Simulation summary

Crystal; Space group; Method; Length of lattice vector a [Å]; Lattice constant c [Å]; Crystal density [g/cc]; Average nearest-neighbour interatomic distance [Å]; Mean interlayer spacing ⟨d⟩ [Å]
trigonal GaInSSe; P3m1; PBE+D3(BJ); 3.811; 16.11; 4.845; 2.510; 8.055